Zr3Pt2AuAl3(10-10) (space group P-62m, hexagonal), 17.7 Å thick film; rVV10 (remark: doubtful: it includes the strain energy of another functional's geometry); surface energy σ 2.04 J/m^2